First-principles data

Within RPBE ΔSCF on r2SCAN+rVV10 geometries, a surface Rh atom (bonded to 9 Rh, and to N of the adsorbate; 0.1 Å above the adsorbate-free surface's top heavy atom; one of 2 alike) beside the adsorbed product of the step NMe2* → MeN=CH2* + H* (earlier: NMe2 is adsorbed alone) on clean Rh(111) (1.01 nm⁻² coverage) (remark: its lab check passed, but had no case like this; the product may have lower forms) is found to have a Rh 3d5/2 core-level binding energy (CLBE, Fermi-level reference, aligned to one measured peak) of 307.17 eV and a binding energy offset of the rhodium 3d5/2 photoemission peak from the substrate's own peak of -0.05 eV.